Simulation summary

Q: What does r2SCAN give for Cd4OTi2 (P-3m1)?
A: The theoretical density is 7.86 g/cm^3, the decomposition energy ΔEd (compound minus competing phases) is 68 meV atom⁻¹, the E_coh is 3.14 eV/atom and the density of states at the Fermi level is 0.35 per eV per atom.

Task: estimate the r2SCAN result for MgNi2Si2 (I4/mmm).
Answer: theoretical density 4.75 g/cm^3, decomposition energy ΔEd (compound minus competing phases) 51 meV atom⁻¹, E_coh 4.47 eV/atom and density of states at the Fermi level 0.47 per eV per atom

Q: What does r2SCAN give for L21 Co2GaMn?
A: The theoretical density is 8.80 g/cm^3, the E_coh is 4.10 eV/atom and the density of states at the Fermi level is 0.60 per eV per atom.

Task: estimate the r2SCAN result for K7Sr2Ni (C2/m).
Answer: theoretical density 1.33 g/cm^3, decomposition energy ΔEd (compound minus competing phases) 38 meV atom⁻¹, E_coh 1.38 eV/atom and density of states at the Fermi level 0.64 per eV per atom

Task: estimate the r2SCAN result for LiO6ScTi2 (R3).
Answer: theoretical density 3.84 g/cm^3 and E_coh 6.53 eV/atom

Task: estimate the r2SCAN result for BiPb4Pt3 (P63/mmc).
Answer: theoretical density 13.51 g/cm^3, decomposition energy ΔEd (compound minus competing phases) 35 meV atom⁻¹, E_coh 4.05 eV/atom and density of states at the Fermi level 0.49 per eV per atom

Task: estimate the r2SCAN result for CdInAsS (P3m1).
Answer: theoretical density 5.13 g/cm^3 and decomposition energy ΔEd (compound minus competing phases) 21 meV atom⁻¹

Q: What does r2SCAN give for BiI2KS (P21/m)?
A: The theoretical density is 4.73 g/cm^3, the decomposition energy ΔEd (compound minus competing phases) is 72 meV atom⁻¹ and the E_coh is 2.62 eV/atom.

Q: What does optB86b-vdW give for BiLaOS2 (P4/nmm)?
A: The theoretical density is 6.25 g/cm^3 and the decomposition energy ΔEd (compound minus competing phases) is 1 meV atom⁻¹.

Q: What does PBE give for Nd2Sb (I4/mmm)?
A: The theoretical density is 7.32 g/cm^3, the decomposition energy ΔEd (compound minus competing phases) is 17 meV atom⁻¹ and the density of states at the Fermi level is 1.25 per eV per atom.

Q: What does r²SCAN+U+rVV10 give for RbCrCl3 (I4/mcm)?
A: The theoretical density is 3.27 g/cm^3 and the density of states at the Fermi level is 0.028 per eV per atom.

Q: What does r²SCAN+rVV10 give for KI (Fm-3m)?
A: The theoretical density is 3.21 g/cm^3 and the E_coh is 2.88 eV/atom.
Experimentally, KI (Fm-3m) has a density of 3.13 g/cm³ (theoretical density) and a cohesive energy of 2.7 eV per atom.